TiNiLa₂O₆ [R3̄] by GGA-PBEsol (remark: not the ground state; without LO-TO splitting) → top optical phonon 706 cm-1
Co₃Mn₂Ge [P3̄m1] by PET-OMat-S (machine-learned potential) (remark: without LO-TO splitting) → top optical phonon 276 cm-1
CuAg₉ [C2/m] by PET-OMAD-S (machine-learned potential) (remark: without LO-TO splitting) → top optical phonon 192 cm-1
Zr₃S [Cmcm] by GGA-PBEsol (remark: without LO-TO splitting) → top optical phonon 304 cm-1
Pb₂Ti₆O [P3̄m1] by GGA-PBEsol (remark: without LO-TO splitting) → top optical phonon 509 cm-1
VTiO₄ [Pmc2₁] by SevenNet-0 (machine-learned potential) (remark: without LO-TO splitting) → top optical phonon 915 cm-1
Co₇Mn₃ [P4/mmm] by MEAM (force field) (remark: not the ground state; without LO-TO splitting) → top optical phonon 241 cm-1
NiPt₂PdGe₂ [P3m1] by GGA-PBEsol (remark: without LO-TO splitting) → top optical phonon 258 cm-1